Calculated properties

r2SCAN+rVV10 gives C6H8CuIN2 (P2_1/c) a shear elastic modulus of 8.0 GPa, an E-modulus of 21.1 GPa, a Poisson's ratio of 0.32, a ρ of 2.54 g/cm3, a B of 16.6 GPa and a universal anisotropy index A^U of 5.7. r2SCAN+rVV10 gives AgZnInTe3 (Cm) a shear elastic modulus of 16.4 GPa, an E-modulus of 44.1 GPa, a Poisson's ratio of 0.34, a ρ of 5.88 g/cm3, a B of 46.6 GPa and a universal anisotropy index A^U of 0.88. r2SCAN gives TaCoIrPt (Pmmm) a shear elastic modulus of 152 GPa, an E-modulus of 384 GPa, a Poisson's ratio of 0.27, a ρ of 18.2 g/cm3, a B of 275 GPa and a universal anisotropy index A^U of 0.37. r2SCAN gives H-type La2Si2O7 (P-1) a shear elastic modulus of 45.4 GPa, an E-modulus of 121 GPa, a Poisson's ratio of 0.34, a ρ of 4.97 g/cm3, a B of 123 GPa and a universal anisotropy index A^U of 0.69. When La2Si2O7 (monoclinic, P21/c) is measured, the density is 4.85 g/cm³.